CaMg3F8 (#221) | PET-MAD-S 1.6 (machine-learned potential) | volume per atom: 10.8 Å³ per atom
CuNiZn2Al8 (#89) | PBEsol | volume per atom: 14.9 Å³ per atom
SiGe (P63mc) | SevenNet-0 (machine-learned potential) | volume per atom: 22.0 Å³ per atom
WTiO4 (#65) | PET-OMAD-S (machine-learned potential) | volume per atom: 10.7 Å³ per atom